## rhombohedral ScAlIn2O6 [R3]
DFT (PBEsol) results
excess enthalpy over a mechanical mixture of R3 ScIn3O6 and R3 ScAl3O6: 20.70 meV/atom